DFT results

HSE predicts that substrate-free 1L 2H-MoSe$_2$ containing an intralayer Li interstitial (remark: the same atoms are lower as another defect; such sites, shapes and spins missed their lab check) has a separation between the Li atom and its closest neighbour, Mo, for q = 0 of 2.25 Å, a Bader charge on Li (q = 0) of 0.79 e, a separation between the Li atom and its closest neighbour, Mo, for q = -1 of 2.25 Å, a Bader charge on Li (q = -1) of 0.79 e, a net spin magnetic moment (q = -2) of 1 μ_B and a separation between the Li atom and its closest neighbour, Mo, for q = -2 of 2.25 Å.